At the DFT-PBEsol level, Nb16Co16GaGe15 in P-42m shows a net magnetic moment μ of 0.00 μ_B/atom. According to DFT-r2SCAN, CaScHf3N5 in C2/m has a net magnetic moment μ of 0.00 μ_B/atom.